First-principles data

## monoclinic HfO₂ (space group P2₁/c), C incorporated on the O sublattice, charge +1, spin 1/2, on the O site with 3 Hf at a mean 2.08 Å, about C1 symmetry, nucleus: Hf with 7 O at 2.04 to 2.24 Å, 3.14 Å from the atom with the most spin
PBEsol on HSE06 geometries results
remark: the isotropic part lacks core polarization
isotropic ¹⁷⁷Hf hyperfine coupling a: 29.4 MHz
axial ¹⁷⁷Hf hyperfine coupling b (A∥ = a + 2b): 2.03 MHz